Computed values

Within RPA@r2SCAN, Ba2ZrPbO6 (Fm-3m) (remark: doubtful: the cell and its end members may not have kept one structure) is found to have a mixing energy relative to BaZrO3 and BaPbO3 in the Pm-3m structure of -21.15 meV per atom.